Simulation summary

1. ceria (CeO<sub>2</sub>), ε<sub>biax</sub> = -1% in the (001) plane: SevenNet-0 (machine-learned potential) energy relative to the unstrained cell 2.796 meV/atom, mean in-plane stress, positive in tension -3.295 GPa
2. MgZnO2 (P-6m2), +1% biaxial strain in the (0001) plane: GGA-PBEsol energy relative to the unstrained cell 1.491 meV/atom, mean in-plane stress, positive in tension 2.263 GPa
3. ordered Si<sub>0.5</sub>Ge<sub>0.5</sub> (P-6m2), ε<sub>biax</sub> = +2.4% in the (0001) plane: MACE-MPA-0 (machine-learned potential) energy relative to the unstrained cell 13.29 meV/atom, mean in-plane stress, positive in tension 3.857 GPa
4. hexagonal diamond Si (P63/mmc), +3% biaxial strain in the (10-10) plane, other dimensions held: modified Tersoff (force field) energy relative to the unstrained cell 25.99 meV/atom, mean in-plane stress, positive in tension 6.455 GPa
5. γ-Mg<sub>2</sub>SiO<sub>4</sub>, uniaxially strained by +2.4% along [001], zero transverse strain: PET-OMAD-S (machine-learned potential) energy relative to the unstrained cell 4.974 meV/atom, uniaxial stress, positive in tension 6.785 GPa
6. layered LiRhO<sub>2</sub> (R-3m), uniaxially strained by +1.6% along [11-20], zero transverse strain: PET-OMat-S (machine-learned potential) energy relative to the unstrained cell 1.853 meV/atom, uniaxial stress, positive in tension 3.889 GPa
7. α-Al, uniaxially strained by +2% along [001], zero transverse strain: MEAM (force field) energy relative to the unstrained cell 2.266 meV/atom, uniaxial stress, positive in tension 2.147 GPa
8. InAlN2 (R-3m), +3.38% shear strain between [1-100] and [0001]: PW91 energy relative to the unstrained cell 4.267 meV/atom, shear stress 3.774 GPa